DFT results

DD-r²SCANH predicts that ScGaF$_6$ (R-3, no. 148) has a computed band gap of 12.73 eV.

PBEsol gives ScNb3C2P2 (P3m1) (+1% uniaxial strain along [1-100], other dimensions held) a computed band gap of 0.00 eV.

HSE06+D3(BJ) gives ScICl (C2/m) a computed band gap of 0.00 eV.

HSE12s predicts that GdYIn$_2$Al$_4$ (P4/mmm, no. 123) has a computed band gap of 0.00 eV.

OFR2 gives L12 Fe$_3$Pt (Pm-3m, no. 221) (ε$_{biax}$ = +1% in the (111) plane) a computed band gap of 0.00 eV.

DD-RSH-CAM gives C$_6$H$_{18}$B$_3$Cl$_6$N$_3$Si$_3$ (R3c, no. 161) a computed band gap of 8.90 eV.

HSE06 gives PtCuGaZn (F-43m, no. 216) (constrained to the PtCuGaAl lattice) a computed band gap of 0.00 eV.

evGW0@PBEsol predicts that HgF (mercurous fluoride) (I4/mmm, no. 139) (under 1 GPa) has a computed band gap of 3.12 eV.